Computed values

According to HSE06 hybrid DFT, the (110) surface plane of monoclinic Ta₂SnO₆ (space group C2/m) (10.6 Å film) has a theoretical lowest direct bandgap of 3.827 eV.

At the DFT-LDA level, the point defect Ag(Ga) in GaSb (12.5% Ag) shows a total spin moment m_s of the cell of 0.000 μ_B and a maximum site-projected spin moment of 0.000 μ_B.

At the r2SCAN meta-GGA level, the (101̄0) surface plane of hexagonal TiRuP (space group P6̄2m) (16.1 Å film) shows a vacuum work function of 3.88 eV.

At the r2SCAN+rVV10 level, the (101̄0) surface plane of trigonal LiYCu₂P₂ (space group P3̄m1) (6.8 Å film) shows an electronic DOS in a window of about ±0.2 eV centered on the Fermi energy of 0.128 states/eV per atom.

At the HSE06 hybrid DFT level, Cd substituting for In in ZrAuIn (space group F-43m) (1 in 8) (remark: doubtful) shows a theoretical widest gap in the density of states around E_F of 0.566 eV, a total spin moment m_s of the cell of 0.250 μ_B and a maximum site-projected spin moment of 0.012 μ_B.

According to r2SCAN meta-GGA, the point defect Ti(Ge) in rhombohedral GeTe (1 in 16) has a substitutional energy of -0.88 eV.

According to GGA-PBEsol, Mo substituting for Nb in Nb2WCo9 (space group P4/mmm) (1 in 8) has an electronic DOS in a window of about ±0.4 eV centered on the Fermi energy of 0.934 states/eV per atom.

According to r2SCAN+D3(BJ), As substituting for Ge in LiNbO3-type ZnGeO3 (space group R3c) (1 in 8) has a substitutional energy of 3.08 eV.